DFT results

PBEsol run on BAl2N3 [Cmc21] finished: B_0 = 247 GPa
PBEsol run on monoclinic Y6P3TeSe2 [C2/m] finished: B_0 = 84 GPa